First-principles data

We ran r2SCAN+D3(BJ) on ZrWS4 in Cm (remark: without LO-TO splitting) and found that its maximum zone-center phonon frequency (no LO-TO splitting) is 400 cm-1.
When RbTlI2O6 in Pm (on the lattice of KRbI2O6) is calculated with DFT (PBEsol), the lowest zone-center optical phonon frequency (negative if imaginary) is 24.89 cm-1.